- MnRhTeO6 (space group P-31c, no. 163): r2SCAN+U nearest neighbours (Te–O) 1.94 Å, nearest neighbours (Rh–O) 1.99 Å, nearest neighbours (Mn–O) 2.16 Å
- MnRh2Se4 (space group Fd-3m, no. 227), for T = 300 K: DFT (r2SCAN) frequency below which heat is carried (50%) 46 cm-1, frequency below which heat is carried (90%) 126 cm-1
- FeO (iron(II) oxide) (space group C2/c, no. 15), for T = 600 K: r2SCAN+U median free path (heat carriers) 7.2 nm, median speed (heat carriers) 3.0 km/s, median lifetime (heat carriers) 2.0 ps
- CrS2 (chromium disulfide) (space group R3m, no. 160): r2SCAN+rVV10 rms displacement at 298 K (Cr, c) 0.089 Å, rms displacement at 298 K (Cr, perpendicular to c) 0.068 Å, rms displacement at 298 K (S, c) 0.090 Å, rms displacement at 298 K (S, perpendicular to c) 0.080 Å
- CaSc2Se4 (space group P2/m), at 300 K: r2SCAN+rVV10 lattice thermal conductivity within one 100 nm grain (a) 4.5 W/(m K), lattice thermal conductivity within one 100 nm grain (b) 5.8 W/(m K), lattice thermal conductivity within one 100 nm grain (c) 2.8 W/(m K)
- Ag6TaF12 (space group R-3, no. 148): DFT (r2SCAN) highest mode slope 2.5 cm-1/GPa, highest mode Gruneisen parameter 0.16, least Gruneisen parameter of modes from 50 cm-1 -1.6, bulk modulus 45 GPa
- Gd2ZnO4 (space group C2/m): DFT (r2SCAN) mean on site force constant (Gd) 240 N/m, mean on site force constant (Zn) 195 N/m, mean on site force constant (O) 167 N/m
- BaGeB2Se6 (space group P1): DFT (r2SCAN) (remark: signs depend on the cell's orientation) piezoelectric strain coefficient (d21) 0.6 pC/N, piezoelectric strain coefficient (d22) -0.1 pC/N, piezoelectric strain coefficient (d23) -0.5 pC/N, piezoelectric strain coefficient (d24) 15.7 pC/N, piezoelectric strain coefficient (d25) -0.1 pC/N, piezoelectric strain coefficient (d26) -25.1 pC/N